HSE06 on r2SCAN geometries run on aluminium antimonide in F-43m, Cd_Al substitutional defect at a 30° Shockley partial with Sb core, Burgers vector 1/6⟨112⟩, line along ⟨110⟩, glide plane (111), core structure: glide set, with its core atoms paired along the line, one defect per 17.5 Å of line (remark: not checked against measurements) finished: stable q (core site, EF − EV = Eg/2) = -1 e, most stable charge state in the bulk with the Fermi level at mid-gap = -1 e
LDA on r2SCAN+rVV10 geometries run on zero-bias MIM junction of FE Hf0.5Zr0.5O2(001) (Pca2_1) with W(110) on both sides, 8 cation planes thick, ordered alloy, bcc W strained to fit the film, abrupt single-domain model, polarization counted from cubic fluorite, with Ru in place of the metal of the electrode's first plane at its top interface, polarized toward the top interface (remark: not checked against measurements; an electrode reconstructed) finished: shift in the top-interface electron SBH from the unmodified interface's = 0.43 eV
HSE06 on r2SCAN+rVV10 geometries run on rock salt ZnO with Li on 8.33% of the cation sites and Sc on 8.33% of the cation sites, stress-free, one quasi-random Zn40Li4Sc4O48 cell (remark: the same calculation in r2SCAN+rVV10 missed its lab check) finished: energy difference from the wurtzite phase, E − E_wurtzite = 138.8 meV per formula unit
harmonic transition-state theory on r2SCAN+rVV10//rev-vdW-DF2 run on reaction Rh(MeCp)(chd)* → Rh(MeCp)* + chd* on Rh(100), chd: 1,3-cyclohexadiene (remark: the same calculation in rev-vdW-DF2 missed its lab check on barriers; an adsorbed state has a lower form, perhaps behind a barrier; the path may rise further; only an estimate, as no saddle converged) finished: log10 of the forward rate constant in s⁻¹ at 200 °C = 8.3, log10 of the forward rate constant in s⁻¹ at 300 °C = 9.0, log10 of the forward rate constant in s⁻¹ at 400 °C = 9.5
hybrid DFT (HSE06) run on w-aluminium nitride, defect pair of a nitrogen self-interstitial and a gallium-for-aluminum substitution (N_i–Ga_Al), charge +1, spin 1, about Cs symmetry, nucleus: Al with 4 N at 1.86 to 1.90 Å, 5.28 Å from the atom with the most spin, mean of 2 alike (remark: the isotropic part lacks core polarization) finished: ²⁷Al isotropic hyperfine coupling constant = 4.62 MHz, ²⁷Al dipolar hyperfine coupling b (A∥ = a_iso + 2b) = 0.47 MHz
RPBE//rev-vdW-DF2 run on AlCl3I adsorbate on Al/Cu-terminated θ-phase CuAl2(101) (remark: the same calculation in rev-vdW-DF2 missed its lab check; some starts fell apart, so it may be short-lived) finished: ΔE_form (ref. Al(s), HCl(g), HI(g), H2(g)) = -4.14 eV
hybrid DFT (HSE06) run on zincblende gallium(III) antimonide in F-43m, palladium interstitial (Pd_i) finished: d_min(Pd–Ga), q = 0 = 2.53 angstrom
HSE06 ΔSCF on r2SCAN geometries run on amorphous oxide with a metal composition of In:Ga:Zn = 1:3:6, O atom (of a hydroxyl; neighbours Zn at 1.98 Å (which has 4 O), Zn at 2.05 Å (4 O), Zn at 2.08 Å (4 O); H at 0.997 Å; 1.0 Å from the defect) at interstitial H (charge +1; as a hydroxyl; nearest metals Zn at 2.4 Å, Zn at 2.4 Å, Zn at 2.5 Å, Ga at 2.6 Å and Zn at 2.6 Å) (remark: a learned potential made the glass; without the cell's charged background, about 0.2 eV higher per unit of positive charge) finished: oxygen 1s core-level binding energy minus its mean value in the film without defects = 1.17 eV